DFT results

AlAs(110) (clean surface), reaction PH2C(CH3)3(g) → PHC(CH3)3* + H* (dissociative adsorption; PHC(CH3)3 goes to the Al atom and H to the As atom) at two bonded surface atoms (bare Al and bare As), 1.36 nm² cell
functional: r²SCAN+rVV10
remark: charges from the smooth valence density
AIM charge of the reacting As atom in the transition structure: -1.52 e
AIM charge of the reacting Al atom in the transition structure: 1.99 e
AIM charge of the reacting P atom in the transition structure: 0.31 e
AIM charge of the reacting H atom in the transition structure: 0.01 e